First-principles data

| formula | symmetry | functional | c13 [GPa] | c33 [GPa] | c44 [GPa] | Poisson's ratio (Voigt–Reuss–Hill average) | longitudinal wave velocity of the polycrystalline aggregate [km/s] | polycrystalline shear wave velocity [km/s] |
|---|---|---|---|---|---|---|---|---|
| Lu2ZnTiO6 | R-3 | PBEsol | 65.93 | 163.8 | 52.44 | 0.307 | 5.115 | 2.696 |